formula	system	functional	remark	result
W(110) on a PdCoO<sub>2</sub>(01−12) substrate	-	r2SCAN+rVV10	-	equilibrium interfacial distance d<sub>0</sub> 1.68 Å
Si(001)/CoSi(001) heterointerface with As atoms occupying Si sites	1.35×10¹⁴ cm⁻²	HSE06	a nearly equal site gives another shift; the contact is strongly strained; the reference site may not be converged; an idealized interface; the same calculation in r2SCAN failed its lab check	E(impurity at interface) − E(impurity in bulk Si) -0.91 eV; interfacial segregation energy relative to bulk CoSi -1.90 eV; E(impurity in CoSi) − E(impurity in Si) 0.99 eV
oP<sub>10</sub>-CrB<sub>4</sub>(100)/zinc-blende AlSb(110) interface	-	r2SCAN+rVV10 with HSE06 band edges	this method failed a lab check: a barrier's change between two metals on one substrate	electron Schottky barrier 1.04 eV; hole Schottky barrier 0.52 eV
Si(100) contacted by LaRh<sub>3</sub>	-	r²SCAN	-	interfacial energy per unit area (γ<sub>int</sub>) -1.55 J/m^2
WC-type MoP(10-10) grown on hexagonal Ti<sub>2</sub>AlC(0001)	-	r2SCAN+rVV10	-	work of interfacial separation 4.98 J/m^2; closest atomic contact across the interface 2.33 Å; work function of MoP minus that of Ti<sub>2</sub>AlC 0.57 eV
hexagonal Pt<sub>2</sub>B(0001) grown on monoclinic YNbO<sub>4</sub>(010)	-	r2SCAN+rVV10	this method failed a lab check: work of separation	work of interfacial separation 0.79 J/m^2
cubic RuAl(100) grown on cubic KCl(100)	-	r2SCAN+rVV10	this method failed a lab check: work of separation	work of interfacial separation 0.79 J/m^2
Pb3Fe on amorphous HfO2	-	r²SCAN	a learned potential made the glass	vacuum WF of the gate electrode with the dielectric removed 3.878 eV; unrelaxed W<sub>sep</sub> 0.342 J/m^2